Crystal & Space group & Case & Functional & Energy measured from that of the P-6m2 ordering with an unlike-pair fraction of 13% [meV atom⁻¹] \\
\hline
MoNb2Ta2P5 & P-6m2, hexagonal & 7% unlike-species pairs, P-6m2 ordering & PET-OMAD-S (machine-learned potential) & -1.948 \\